According to DFT-r2SCAN, the neutral point defect V_Bi in ZrCoBi in No. 216 (24-site supercell) has a mean outward NN displacement Δr around the defect of 0.050 Å and a max. displacement of host atoms of 0.050 Å.
According to DFT-PBEsol, the neutral point defect V_Se (site 1 of 2) in Cd3S2Se in No. 8 (36-site supercell) has a mean outward NN displacement Δr around the defect of -0.361 Å and a max. displacement of host atoms of 0.719 Å.
At the DFT-r2SCAN level, the neutral point defect Ir_Nb in Ta2NbIr in No. 225 (32-site supercell) shows a mean outward NN displacement Δr around the defect of -0.002 Å and a max. displacement of host atoms of 0.016 Å.
According to DFT-PBEsol, a neutral Al-on-Ga antisite in In2GaAlAs4 in Pmm2 (32-atom cell) has a mean outward NN displacement Δr around the defect of 0.000 Å and a max. displacement of host atoms of 0.006 Å.
At the DFT-PBE level, the neutral point defect V_Ga (site 2 of 3) in ordered In0.5Ga0.5P in No. 156 (36-site supercell) shows a mean outward NN displacement Δr around the defect of -0.016 Å and a max. displacement of host atoms of 0.175 Å.
At the PBE+D3(BJ) level, the neutral point defect V_Se (site 3 of 3) in ordered W0.5Mo0.5Se1.5Te0.5 in No. 156 (24-site supercell) shows a mean outward NN displacement Δr around the defect of -0.057 Å and a max. displacement of host atoms of 0.072 Å.
At the DFT-PBEsol level, a neutral F vacancy in Cs2HfF6 in P-3 (27-atom cell) shows a mean outward NN displacement Δr around the defect of 0.043 Å and a max. displacement of host atoms of 0.100 Å.
According to rev-vdW-DF2, the neutral point defect V_S in ordered AlSe0.5S0.5 in No. 187 (32-site supercell) has a mean outward NN displacement Δr around the defect of -0.148 Å and a max. displacement of host atoms of 0.149 Å.
According to rev-vdW-DF2, the neutral point defect V_W in 2H-tungsten(IV) sulfide in No. 194 (24-site supercell) has a mean outward NN displacement Δr around the defect of 0.006 Å and a max. displacement of host atoms of 0.079 Å.
At the DFT-PBEsol level, the neutral point defect V_Al in Nb2AlC MAX phase (32-site supercell) shows a mean outward NN displacement Δr around the defect of -0.013 Å and a max. displacement of host atoms of 0.074 Å.
At the DFT-PBE level, the neutral point defect V_Ni in ThCr2Si2-type KNi2Se2 (25-site supercell) shows a mean outward NN displacement Δr around the defect of 0.019 Å and a max. displacement of host atoms of 0.053 Å.
According to r²SCAN+D3(BJ), the neutral point defect V_Mo (site 1 of 2) in ordered W0.25Mo0.75Se2 in No. 187 (36-site supercell) has a mean outward NN displacement Δr around the defect of 0.012 Å and a max. displacement of host atoms of 0.030 Å.
According to DFT-PBE, the neutral point defect V_Al (site 1 of 4) in ordered In0.2Al0.8P in No. 8 (30-site supercell) has a mean outward NN displacement Δr around the defect of -0.074 Å and a max. displacement of host atoms of 0.418 Å.
According to DFT-PBE, the neutral point defect V_C (next to 3 Si and 1 Ta) in TaSiC2 in No. 160 (28-site supercell) has a mean outward NN displacement Δr around the defect of -0.089 Å and a max. displacement of host atoms of 0.367 Å.
According to DFT (LDA), a neutral Pb vacancy (next to 5 Se and 1 Te) in Sn2Pb3Se4Te in I4mm (30-atom cell) has a mean outward NN displacement Δr around the defect of 0.022 Å and a max. displacement of host atoms of 0.259 Å.
At the DFT-PBEsol level, a neutral Cd vacancy in wurtzite CdSe in P63mc (36-atom cell) shows a mean outward NN displacement Δr around the defect of -0.214 Å and a max. displacement of host atoms of 0.253 Å.